According to r²SCAN+rVV10, tetragonal AsBi2NbO8 [I-4] has a density of 7.64 g/cm³, an energy above competing phases of 4 meV/atom and a cohesive energy of 5.07 eV/atom.
According to r²SCAN, orthorhombic CrLiNaO4 [Imma] has a density of 3.13 g/cm³, an energy above competing phases of 51 meV/atom and a cohesive energy of 4.55 eV/atom.
According to r²SCAN+rVV10, trigonal H3Na3SSe2 [P3m1] has a density of 2.68 g/cm³, an energy above competing phases of 4 meV/atom and a cohesive energy of 2.84 eV/atom.
According to r²SCAN+rVV10, ThTe5 [Cmcm] has a density of 7.40 g/cm³, an energy above competing phases of 103 meV/atom, a cohesive energy of 3.80 eV/atom and a states at Fermi level of 0.48 per eV per atom.
According to r²SCAN+rVV10, cubic Cd3Sb2Se6 [I-43m] has a density of 5.00 g/cm³, an energy above competing phases of 32 meV/atom and a cohesive energy of 2.84 eV/atom.
At the GGA-PBEsol level, HfIrSn4 [P4/nbm] shows a density of 10.88 g/cm³ and a states at Fermi level of 0.61 per eV per atom.
According to r²SCAN, Lu2AuN2 [I4/mmm] has a density of 13.31 g/cm³, an energy above competing phases of 222 meV/atom, a cohesive energy of 5.76 eV/atom and a states at Fermi level of 0.22 per eV per atom.
According to r²SCAN, PrPd2Bi [Fm-3m] has a density of 10.70 g/cm³ and a states at Fermi level of 0.317 per eV per atom.